First-principles data

PBEsol run on Co1 Mg2 Sc2 (No. 139), (001) surface, 10.0 Å thick finished: surface formation energy = 0.81 J m-2
AM05 run on Ru3Ga2Al (Cmmm), (100) surface, 4.2 Å film (remark: doubtful: it includes the strain energy of another functional's geometry) finished: surface formation energy = 2.36 J m-2
r2SCAN run on Ir1 Pt1 Sn4 (No. 123), (101) surface, 3.7 Å thick finished: surface formation energy = 0.78 J m-2
N12 run on Al5 Ir1 Ni2 Rh2 (No. 160), (11-20) surface, 4.2 Å thick (remark: doubtful: it includes the strain energy of another functional's geometry) finished: surface formation energy = 2.10 J m-2